Calculated properties

| Crystal | Functional | Magnetic moment [Bohr magnetons per atom] |
|---|---|---|
| wurtzite-derived magnesium germanium nitride | r2SCAN | 0.00 |